Simulation summary

B2GP-PLYP-D3(BJ)//ωB97X-D3(BJ) predicts that the gas-phase dissociation Cr(acac)3 → Cr(acac)2 + acac (acac: acetylacetonato) (remark: not checked against measurements) has a bond strength (BDE, 0 K) of 3.38 eV.

B2GP-PLYP-D3(BJ)//ωB97X-D3(BJ) predicts that the gas-phase dissociative ionization e⁻ + CF3C≡CH → CF3CC + H⁺ + 2 e⁻ (parent molecule: 3,3,3-trifluoropropyne) (remark: this method's mean absolute error is over its lab check's limit) has a thermochemical threshold at 0 K of 19.40 eV.

RPBE//rev-vdW-DF2 gives WOI<sub>3</sub> [Pnnm, orthorhombic] (remark: not checked against measurements; open d shells are described poorly without a U) a harmonic enthalpy of formation at 298 K from solid W, O<sub>2</sub> gas at 1 bar and I2 gas at 1 bar of -0.594 eV atom⁻¹.

r2SCAN gives Si on W's site at the top of the slip by 1/2[11-1] on (112) in W [Im-3m, cubic] (remark: not checked against measurements) a segregation energy at the site closest to the fault plane (negative = bound) of -1.187 eV.